Calculated properties

otherwise uncovered silicon (001) surface with 2×1 periodicity, reaction Si2H5* → SiH2* + SiH3* (decomposition of an adsorbed fragment; the group's SiH3 moves to a surface Si atom that is three or more bonds from its site, and its Si atom bonds to a surface Si atom that is two bonds from its site) at the two atoms of one dimer (Si-Si2H5 and Si-H), 2.36 nm² cell; r2SCAN+rVV10 (remark: a state with two lone dangling bonds may have a lower, spin-polarized form; other bonds change too); newly formed Si–Si bond length in the product (shorter of two): 2.34 Å; larger of the two new Si–Si bond distances in the product structure: 2.41 Å